Calculations on Ba2GaUO6 (Fm-3m) with HSE06 yield a theoretical least direct gap of 4.03 eV. Calculations on TaCu3Te2Se2 (Cmm2) with HSE06 yield a theoretical least direct gap of 2.37 eV, a theoretical band gap with spin-orbit coupling of 1.74 eV and a theoretical least direct gap with spin-orbit coupling of 2.36 eV. With HSE06, we obtain for TaO(PO4) (P4/n) a theoretical least direct gap of 5.98 eV, a theoretical band gap with spin-orbit coupling of 5.47 eV and a theoretical least direct gap with spin-orbit coupling of 5.96 eV. With r2SCAN, we obtain for Sc2Li3Na3F12 garnet a theoretical least direct gap of 7.89 eV. With HSE06, we obtain for CuYCaTeS2 (Cmcm) a theoretical least direct gap of 1.29 eV, a theoretical band gap with spin-orbit coupling of 1.23 eV and a theoretical least direct gap with spin-orbit coupling of 1.23 eV. Calculations on OsRaF6 (R-3m) with HSE06 yield a theoretical least direct gap of 2.30 eV. With r2SCAN, we obtain for CsVO8N2 (P2_12_12_1) a theoretical least direct gap of 1.80 eV. With r2SCAN, we obtain for Ce3Si6N11 (P4bm) a theoretical least direct gap of 0.66 eV. Calculations on OsHo4Br4 (C2/c) with HSE06 (remark: 4f levels left out) yield a theoretical least direct gap of 1.31 eV, a theoretical band gap with spin-orbit coupling of 1.14 eV and a theoretical least direct gap with spin-orbit coupling of 1.17 eV. With HSE06, we obtain for Bi2Ca2Ba2O (I4/mmm) a theoretical least direct gap of 0.86 eV, a theoretical band gap with spin-orbit coupling of 0.26 eV and a theoretical least direct gap with spin-orbit coupling of 0.26 eV. Calculations on CsBC3ClF9 (P213) with HSE06 yield a theoretical least direct gap of 8.40 eV and a theoretical band gap with spin-orbit coupling of 8.37 eV. With HSE06, we obtain for Ag2CoI4 (I-42m) a theoretical least direct gap of 2.96 eV and a theoretical band gap with spin-orbit coupling of 2.67 eV.